We ran LAK on r2SCAN geometries on an O atom (bonded to 1 In, 1 Ga and 1 Zn; 3.10 Å from the defect) at interstitial H (charge -1; as H on metal; nearest metals In at 1.8 Å, In at 1.9 Å, Ga at 3.1 Å, Ga at 3.2 Å and Zn at 3.4 Å) in InGaZnO4 with an amorphous structure (remark: such values missed their lab check; a learned potential made the glass; usually not the lowest form at this charge; includes a lasting rearrangement of the glass; the sign means little, as η is near 1) and found that its ¹⁷O quadrupolar coupling constant C_Q is 4.79 MHz. We ran HSE06 on r2SCAN geometries on an O atom (bonded to 2 In and 1 Zn; to 2 In and 2 Zn without the defect; 2.73 Å from the defect) at an O vacancy holding two H (charge +2; as one H on metal and a hydroxyl; the missing O was bonded to 3 In; nearest metals In at 2.1 Å, In at 2.5 Å, Zn at 2.8 Å, In at 2.9 Å and Zn at 3.4 Å) in amorphous oxide with a metal composition of In:Ga:Zn = 4:2:3 (remark: such values missed their lab check; a learned potential made the glass) and found that its ¹⁷O quadrupolar coupling constant C_Q is 4.31 MHz. We ran DFT (r2SCAN) on an O atom (bonded to 3 Ga at 1.86 to 1.94 Å) (the higher in coupling of 2 such) in Ga2O3 with an amorphous structure (quenched structure 4, no defects) (remark: such values missed their lab check; a learned potential made the glass) and found that its ¹⁷O quadrupolar coupling constant C_Q is 6.52 MHz and its quadrupole asymmetry parameter η is 0.12. We ran DFT (r2SCAN) on an O atom (bonded to 2 In and 1 Ga; 3.27 Å from the defect) at an O vacancy holding one H (charge +1; as H on metal; the missing O was bonded to 2 In and 1 Ga; nearest metals Ga at 1.7 Å, In at 2.1 Å, In at 2.8 Å, Ga at 3.1 Å and Ga at 3.2 Å) in amorphous In-Ga oxide (In:Ga = 1:1) (remark: such values missed their lab check; a learned potential made the glass) and found that its ¹⁷O quadrupolar coupling constant C_Q is 5.32 MHz and its quadrupole asymmetry parameter η is 0.38. We ran DFT (r2SCAN) on an O atom (bonded to 1 In and 3 Zn; 3.42 Å from the defect) at an O vacancy holding one H (charge +1; as H on metal; the missing O was bonded to 1 In, 1 Ga and 2 Zn; nearest metals In at 2.0 Å, Zn at 2.3 Å, Zn at 2.4 Å, Ga at 2.7 Å and Zn at 3.5 Å) in amorphous oxide with a metal composition of In:Ga:Zn = 1:1:2 (remark: such values missed their lab check; a learned potential made the glass; includes a lasting rearrangement of the glass) and found that its ¹⁷O quadrupolar coupling constant C_Q is -3.18 MHz and its quadrupole asymmetry parameter η is 0.52. When an O atom (bonded to 1 In, 1 Ga and 1 Zn; 3.58 Å from the defect) at an O vacancy (charge +2; the missing O was bonded to 1 In, 1 Ga and 1 Zn; nearest metals Ga at 1.9 Å, In at 2.1 Å, Zn at 2.3 Å, Zn at 3.2 Å and Zn at 3.3 Å) in amorphous In-Ga-Zn oxide (In:Ga:Zn = 1:1:4) is calculated with HSE06 on r2SCAN geometries (remark: such values missed their lab check; a learned potential made the glass; includes a lasting rearrangement of the glass; the sign means little, as η is near 1), the ¹⁷O quadrupolar coupling constant C_Q is -3.06 MHz.